{"formula": "Hf₈C₃N₂", "sg": "C2/m", "xc": "HSE06", "DOS within ~0.4 eV of EF [states/eV per atom]": 0.319}